Calculated properties

r2SCAN predicts that YCuPdIn in F-43m (on the lattice of YPtPdIn) has a density of states within about 0.2 eV of the Fermi energy of 0.553 states/eV per atom, a mean magnitude of the group velocity on the Fermi surface of 5.911 10⁵ m/s, an intraband plasma frequency ω_p (isotropic average) of 5.336 eV and a product of resistivity and electron mean free path, averaged over directions of 11.26 10⁻¹⁶ Ω m².

AM05 gives Mg2YNi2 in I4/mmm a density of states within about 0.2 eV of the Fermi energy of 0.638 states/eV per atom.

PBEsol predicts that HfAu5Al4 in P4/mmm has a density of states within about 0.2 eV of the Fermi energy of 0.408 states/eV per atom.

r2SCAN gives Mn3Ir in Pm-3m a density of states within about 0.2 eV of the Fermi energy of 0.948 states/eV per atom, a mean magnitude of the group velocity on the Fermi surface of 2.985 10⁵ m/s, a spin polarization around the Fermi energy of -26.97 % and a maximum local spin moment of 4.053 μB. In the lab, it shows an ordered moment of 2.6 μB (L12 (AuCu3 type), for Mn).

PBEsol gives Li3ErBi2 in P-3m1 a density of states within about 0.2 eV of the Fermi energy of 1.333 states/eV per atom, a spin polarization around the Fermi energy of -86.34 % and a maximum local spin moment of 2.540 μB.

PBEsol gives AuGeP in R3m a density of states within about 0.2 eV of the Fermi energy of 0.379 states/eV per atom and a mean magnitude of the group velocity on the Fermi surface of 9.674 10⁵ m/s.

PBEsol predicts that MgLaAu2Zn2 in P-3m1 has a density of states within about 0.2 eV of the Fermi energy of 0.592 states/eV per atom, a modulus of rigidity (Hill average) of 17.26 GPa, a modulus of elasticity (Hill average) of 48.54 GPa, a C11 of 151.8 GPa, a C12 of 85.77 GPa and a C13 of 57.02 GPa.

r2SCAN predicts that MAX-phase V2GaC ((0001) in-plane biaxial strain of +3%, no out-of-plane cell relaxation) has a density of states within about 0.2 eV of the Fermi energy of 0.589 states/eV per atom, a strain energy per atom of 26.45 meV atom⁻¹ and a direction-averaged in-plane stress σ_ip (positive for tension) of 11.31 GPa.

vdW-DF3-opt2 predicts that TiFeCoGa in F-43m has a density of states within about 0.2 eV of the Fermi energy of 0.193 states/eV per atom and a mean magnitude of the group velocity on the Fermi surface of 2.284 10⁵ m/s.

vdW-DF-C09 gives LiSnAs in P3m1 a density of states within about 0.2 eV of the Fermi energy of 0.150 states/eV per atom, a modulus of rigidity (Hill average) of 14.53 GPa, a modulus of elasticity (Hill average) of 36.52 GPa, a C11 of 71.78 GPa, a C12 of 25.38 GPa and a C13 of 15.78 GPa.

r2SCAN gives TiV2C2 in R-3m a density of states within about 0.2 eV of the Fermi energy of 0.330 states/eV per atom.

PBEsol predicts that Hf2V3Pt in R-3m (-1.5% uniaxial strain parallel to [0001]) has a density of states within about 0.2 eV of the Fermi energy of 0.830 states/eV per atom, a strain energy per atom of 2.811 meV atom⁻¹ and a uniaxial stress (tension positive) of -3.575 GPa.